Within LAK + Boltzmann transport with a constant mean free path, YMgAg [P-62m] (r2SCAN structure) (remark: the same calculation in r2SCAN missed its lab check; so anisotropic that a polycrystal's value can lie far from the mean) is found to have an ordinary Hall effect (OHE) coefficient in a weak a-axis magnetic field at 295 K (negative for electrons) of 1.40 ×10⁻¹⁰ m³/C, an ordinary Hall coefficient R_0 in the low-field limit (T = 295 K, H ∥ c, negative for electrons) of 4.14 ×10⁻¹⁰ m³/C and a directionally averaged low-field Hall coefficient R_0 at T = 295 K of 2.31 ×10⁻¹⁰ m³/C.

MgNi₆Ge₆ [P6/mmm, hexagonal] (cell and coordinates from the r²SCAN meta-GGA) was studied in PBEsol + Boltzmann transport with a constant relaxation time (remark: the same calculation in r2SCAN missed its lab check on Hall coefficients for a constant mean free path; so anisotropic that a polycrystal's value can lie far from the mean), where its ordinary Hall effect (OHE) coefficient in a weak a-axis magnetic field at 295 K (negative for electrons) equals -3.17 ×10⁻¹⁰ m³/C, its ordinary Hall coefficient R_0 in the low-field limit (T = 295 K, H ∥ c, negative for electrons) equals -5.29 ×10⁻¹⁰ m³/C and its directionally averaged low-field Hall coefficient R_0 at T = 295 K equals -3.87 ×10⁻¹⁰ m³/C.

Within HSE06 + Boltzmann transport with a constant mean free path, MgAg₂In [Fm3̄m, cubic] (cell and coordinates from the r²SCAN meta-GGA) (remark: the same calculation in r2SCAN missed its lab check; the lattice has imaginary phonons at 295 K in one or more functionals) is found to have an ordinary low-field Hall coefficient R_H at 295 K (negative for electrons) of 2.38 ×10⁻¹⁰ m³/C.

B2 MgAu (cell and coordinates from the r²SCAN meta-GGA) was studied in HSE06 + Boltzmann transport with a constant relaxation time (remark: the same calculation in r2SCAN missed its lab check on Hall coefficients for a constant mean free path), where its ordinary low-field Hall coefficient R_H at 295 K (negative for electrons) equals -0.437 ×10⁻¹⁰ m³/C.

La₂MgNi₂ [P4/mbm, tetragonal] (cell and coordinates from the r²SCAN meta-GGA) was studied in r2SCAN + Boltzmann transport with a constant relaxation time (remark: this method missed its lab check on Hall coefficients for a constant mean free path), where its ordinary Hall effect (OHE) coefficient in a weak a-axis magnetic field at 295 K (negative for electrons) equals -1.04 ×10⁻¹⁰ m³/C, its ordinary Hall coefficient R_0 in the low-field limit (T = 295 K, H ∥ c, negative for electrons) equals -0.482 ×10⁻¹⁰ m³/C and its directionally averaged low-field Hall coefficient R_0 at T = 295 K equals -0.852 ×10⁻¹⁰ m³/C.

LiSn [P2/m, monoclinic] (at the r2SCAN equilibrium geometry, lattice constants ordered b < a < c) was studied in r2SCAN + Boltzmann transport with a constant relaxation time (remark: this method missed its lab check on Hall coefficients for a constant mean free path; so anisotropic that a polycrystal's value can lie far from the mean), where its directionally averaged low-field Hall coefficient R_0 at T = 295 K equals 0.642 ×10⁻¹⁰ m³/C.

Within r2SCAN + spin-orbit coupling + Boltzmann transport with a constant mean free path, LiCaGe₂ [Pnma, orthorhombic] (at the r2SCAN equilibrium geometry, lattice constants ordered b < a < c) (remark: the same calculation in r2SCAN missed its lab check; so anisotropic that a polycrystal's value can lie far from the mean) is found to have an ordinary Hall effect (OHE) coefficient in a weak a-axis magnetic field at 295 K (negative for electrons) of 4.63 ×10⁻¹⁰ m³/C, an initial slope dρ_H/dB of the ordinary Hall resistivity for B ∥ b at 295 K (negative if electron-like) of 10.6 ×10⁻¹⁰ m³/C, an ordinary Hall coefficient R_0 in the low-field limit (T = 295 K, H ∥ c, negative for electrons) of 6.84 ×10⁻¹⁰ m³/C and a directionally averaged low-field Hall coefficient R_0 at T = 295 K of 7.36 ×10⁻¹⁰ m³/C.

Within r2SCAN + Boltzmann transport with a constant relaxation time, CoSb2 [Pnnm] (r2SCAN structure, axes c < a < b) (remark: this method missed its lab check on Hall coefficients for a constant mean free path; a component's sign depends on the scattering that is assumed; so anisotropic that a polycrystal's value can lie far from the mean) is found to have an ordinary Hall effect (OHE) coefficient in a weak a-axis magnetic field at 295 K (negative for electrons) of -1.51 ×10⁻¹⁰ m³/C, an initial slope dρ_H/dB of the ordinary Hall resistivity for B ∥ b at 295 K (negative if electron-like) of -1.51 ×10⁻¹⁰ m³/C, an ordinary Hall coefficient R_0 in the low-field limit (T = 295 K, H ∥ c, negative for electrons) of 10.1 ×10⁻¹⁰ m³/C and a directionally averaged low-field Hall coefficient R_0 at T = 295 K of 2.37 ×10⁻¹⁰ m³/C.

BaNiSn₃ [I4mm, tetragonal] (cell and coordinates from the r²SCAN meta-GGA) was studied in r2SCAN + Boltzmann transport with a constant mean free path (remark: this method missed its lab check; the bands' parts of the mean Hall coefficient nearly cancel, so unequal scattering could change even its sign), where its ordinary Hall effect (OHE) coefficient in a weak a-axis magnetic field at 295 K (negative for electrons) equals 1.51 ×10⁻¹⁰ m³/C, its ordinary Hall coefficient R_0 in the low-field limit (T = 295 K, H ∥ c, negative for electrons) equals 2.69 ×10⁻¹⁰ m³/C and its directionally averaged low-field Hall coefficient R_0 at T = 295 K equals 1.90 ×10⁻¹⁰ m³/C.

Within RPBE + Boltzmann transport with electron-phonon scattering, Li₂AgSn [F4̄3m, cubic] (remark: the same calculation in r2SCAN missed its lab check on Hall coefficients for a constant mean free path) is found to have an ordinary low-field Hall coefficient R_H at 295 K (negative for electrons) of 2.63 ×10⁻¹⁰ m³/C and a phonon-limited μ_H(295 K) of 24 cm²/Vs.

Ba₂BiSb₂ [Immm, orthorhombic] (r2SCAN-relaxed structure, a < b < c) was studied in LAK + Boltzmann transport with a constant relaxation time (remark: the same calculation in r2SCAN missed its lab check on Hall coefficients for a constant mean free path; without dispersion, so weakly bound layers or chains may lie too far apart; a component's sign depends on the scattering that is assumed; so anisotropic that a polycrystal's value can lie far from the mean), where its ordinary Hall effect (OHE) coefficient in a weak a-axis magnetic field at 295 K (negative for electrons) equals -3.40 ×10⁻¹⁰ m³/C, its initial slope dρ_H/dB of the ordinary Hall resistivity for B ∥ b at 295 K (negative if electron-like) equals 13.2 ×10⁻¹⁰ m³/C, its ordinary Hall coefficient R_0 in the low-field limit (T = 295 K, H ∥ c, negative for electrons) equals 7.18 ×10⁻¹⁰ m³/C and its directionally averaged low-field Hall coefficient R_0 at T = 295 K equals 5.66 ×10⁻¹⁰ m³/C.

Rh [Fm-3m] (r2SCAN structure) was studied in LAK + Boltzmann transport with a constant relaxation time (remark: the same calculation in r2SCAN missed its lab check on Hall coefficients for a constant mean free path), where its ordinary low-field Hall coefficient R_H at 295 K (negative for electrons) equals 0.494 ×10⁻¹⁰ m³/C.

Within r2SCAN + Boltzmann transport with a constant relaxation time, tetragonal Mo₂B [I4/mcm, tetragonal] (cell and coordinates from the r²SCAN meta-GGA) (remark: this method missed its lab check on Hall coefficients for a constant mean free path; the lattice has imaginary phonons at 295 K in one or more functionals) is found to have an ordinary Hall effect (OHE) coefficient in a weak a-axis magnetic field at 295 K (negative for electrons) of -2.04 ×10⁻¹⁰ m³/C, an ordinary Hall coefficient R_0 in the low-field limit (T = 295 K, H ∥ c, negative for electrons) of -1.45 ×10⁻¹⁰ m³/C and a directionally averaged low-field Hall coefficient R_0 at T = 295 K of -1.85 ×10⁻¹⁰ m³/C.

Within r2SCAN + Boltzmann transport with a constant relaxation time, SrCu [P6₃/mmc, hexagonal] (cell and coordinates from the r²SCAN meta-GGA) (remark: this method missed its lab check on Hall coefficients for a constant mean free path; without dispersion, so weakly bound layers or chains may lie too far apart) is found to have an ordinary Hall effect (OHE) coefficient in a weak a-axis magnetic field at 295 K (negative for electrons) of -3.52 ×10⁻¹⁰ m³/C, an ordinary Hall coefficient R_0 in the low-field limit (T = 295 K, H ∥ c, negative for electrons) of 4.04 ×10⁻¹⁰ m³/C and a directionally averaged low-field Hall coefficient R_0 at T = 295 K of -1.00 ×10⁻¹⁰ m³/C.

Within r2SCAN + Boltzmann transport with a constant relaxation time, SrCuP [P6₃/mmc, hexagonal] (cell and coordinates from the r²SCAN meta-GGA) (remark: this method missed its lab check on Hall coefficients for a constant mean free path; its Fermi surface is small, so slight doping could change this greatly; it has a gap, or nearly one, in some functional, so may be no metal; the mean Hall coefficient's sign depends on the scattering that is assumed; so anisotropic that a polycrystal's value can lie far from the mean) is found to have an ordinary Hall effect (OHE) coefficient in a weak a-axis magnetic field at 295 K (negative for electrons) of 298 ×10⁻¹⁰ m³/C, an ordinary Hall coefficient R_0 in the low-field limit (T = 295 K, H ∥ c, negative for electrons) of 622 ×10⁻¹⁰ m³/C and a directionally averaged low-field Hall coefficient R_0 at T = 295 K of 406 ×10⁻¹⁰ m³/C.

Within RPBE + Boltzmann transport with electron-phonon scattering, B2 ScRh [Pm3̄m, cubic] (remark: the same calculation in r2SCAN missed its lab check on Hall coefficients for a constant mean free path; may not be converged) is found to have an ordinary low-field Hall coefficient R_H at 295 K (negative for electrons) of 1.53 ×10⁻¹⁰ m³/C and a phonon-limited μ_H(295 K) of 41 cm²/Vs.

Mo₂NiB₂ [Immm, orthorhombic] (r2SCAN-relaxed structure, a < b < c) was studied in PBEsol + Boltzmann transport with a constant mean free path (remark: the same calculation in r2SCAN missed its lab check), where its ordinary Hall effect (OHE) coefficient in a weak a-axis magnetic field at 295 K (negative for electrons) equals 3.20 ×10⁻¹⁰ m³/C, its initial slope dρ_H/dB of the ordinary Hall resistivity for B ∥ b at 295 K (negative if electron-like) equals -5.04 ×10⁻¹⁰ m³/C, its ordinary Hall coefficient R_0 in the low-field limit (T = 295 K, H ∥ c, negative for electrons) equals 2.66 ×10⁻¹⁰ m³/C and its directionally averaged low-field Hall coefficient R_0 at T = 295 K equals 0.272 ×10⁻¹⁰ m³/C.

YNi₁₂B₆ [R3̄m, rhombohedral] (cell and coordinates from the r²SCAN meta-GGA) was studied in r2SCAN + Boltzmann transport with a constant mean free path (remark: this method missed its lab check; the bands' parts of the mean Hall coefficient nearly cancel, so unequal scattering could change even its sign), where its ordinary Hall effect (OHE) coefficient in a weak a-axis magnetic field at 295 K (negative for electrons) equals -1.07 ×10⁻¹⁰ m³/C, its ordinary Hall coefficient R_0 in the low-field limit (T = 295 K, H ∥ c, negative for electrons) equals 1.28 ×10⁻¹⁰ m³/C and its directionally averaged low-field Hall coefficient R_0 at T = 295 K equals -0.284 ×10⁻¹⁰ m³/C.

YAuIn [P6̄2m, hexagonal] (cell and coordinates from the r²SCAN meta-GGA) was studied in r2SCAN + spin-orbit coupling + Boltzmann transport with a constant mean free path (remark: the same calculation in r2SCAN missed its lab check; so anisotropic that a polycrystal's value can lie far from the mean), where its ordinary Hall effect (OHE) coefficient in a weak a-axis magnetic field at 295 K (negative for electrons) equals 3.30 ×10⁻¹⁰ m³/C, its ordinary Hall coefficient R_0 in the low-field limit (T = 295 K, H ∥ c, negative for electrons) equals 52.9 ×10⁻¹⁰ m³/C and its directionally averaged low-field Hall coefficient R_0 at T = 295 K equals 19.8 ×10⁻¹⁰ m³/C.

Within r2SCAN + spin-orbit coupling + Boltzmann transport with a constant mean free path, Bi2Te3-type In₂Te₃ [R3̄m, rhombohedral] (cell and coordinates from the r²SCAN meta-GGA) (remark: the same calculation in r2SCAN missed its lab check; without dispersion, so weakly bound layers or chains may lie too far apart; so anisotropic that a polycrystal's value can lie far from the mean) is found to have an ordinary Hall effect (OHE) coefficient in a weak a-axis magnetic field at 295 K (negative for electrons) of -7.46 ×10⁻¹⁰ m³/C, an ordinary Hall coefficient R_0 in the low-field limit (T = 295 K, H ∥ c, negative for electrons) of -10.2 ×10⁻¹⁰ m³/C and a directionally averaged low-field Hall coefficient R_0 at T = 295 K of -8.35 ×10⁻¹⁰ m³/C.

Y₃Cu₄Sn₄ [Immm, orthorhombic] (r2SCAN-relaxed structure, a < b < c) was studied in HSE06 + Boltzmann transport with a constant mean free path (remark: the same calculation in r2SCAN missed its lab check; so anisotropic that a polycrystal's value can lie far from the mean), where its ordinary Hall effect (OHE) coefficient in a weak a-axis magnetic field at 295 K (negative for electrons) equals 5.68 ×10⁻¹⁰ m³/C, its initial slope dρ_H/dB of the ordinary Hall resistivity for B ∥ b at 295 K (negative if electron-like) equals 11.9 ×10⁻¹⁰ m³/C, its ordinary Hall coefficient R_0 in the low-field limit (T = 295 K, H ∥ c, negative for electrons) equals 15.0 ×10⁻¹⁰ m³/C and its directionally averaged low-field Hall coefficient R_0 at T = 295 K equals 10.8 ×10⁻¹⁰ m³/C.

Within HSE06 + Boltzmann transport with a constant mean free path, KRh₂As₂ [I4/mmm, tetragonal] (cell and coordinates from the r²SCAN meta-GGA) (remark: the same calculation in r2SCAN missed its lab check; so anisotropic that a polycrystal's value can lie far from the mean) is found to have an ordinary Hall effect (OHE) coefficient in a weak a-axis magnetic field at 295 K (negative for electrons) of -7.73 ×10⁻¹⁰ m³/C, an ordinary Hall coefficient R_0 in the low-field limit (T = 295 K, H ∥ c, negative for electrons) of -8.20 ×10⁻¹⁰ m³/C and a directionally averaged low-field Hall coefficient R_0 at T = 295 K of -7.88 ×10⁻¹⁰ m³/C.

YPtSn [Pnma] (r2SCAN structure, axes b < a < c) was studied in r2SCAN + spin-orbit coupling + Boltzmann transport with a constant relaxation time (remark: the same calculation in r2SCAN missed its lab check on Hall coefficients for a constant mean free path; a component's sign depends on the scattering that is assumed; so anisotropic that a polycrystal's value can lie far from the mean), where its ordinary Hall effect (OHE) coefficient in a weak a-axis magnetic field at 295 K (negative for electrons) equals 8.48 ×10⁻¹⁰ m³/C, its initial slope dρ_H/dB of the ordinary Hall resistivity for B ∥ b at 295 K (negative if electron-like) equals 0.157 ×10⁻¹⁰ m³/C, its ordinary Hall coefficient R_0 in the low-field limit (T = 295 K, H ∥ c, negative for electrons) equals 4.77 ×10⁻¹⁰ m³/C and its directionally averaged low-field Hall coefficient R_0 at T = 295 K equals 4.47 ×10⁻¹⁰ m³/C.

Na2Li5Sn4 [R-3m] (r2SCAN structure) was studied in PBEsol + Boltzmann transport with a constant mean free path (remark: the same calculation in r2SCAN missed its lab check; so anisotropic that a polycrystal's value can lie far from the mean), where its ordinary Hall effect (OHE) coefficient in a weak a-axis magnetic field at 295 K (negative for electrons) equals 3.54 ×10⁻¹⁰ m³/C, its ordinary Hall coefficient R_0 in the low-field limit (T = 295 K, H ∥ c, negative for electrons) equals -4.65 ×10⁻¹⁰ m³/C and its directionally averaged low-field Hall coefficient R_0 at T = 295 K equals 0.812 ×10⁻¹⁰ m³/C.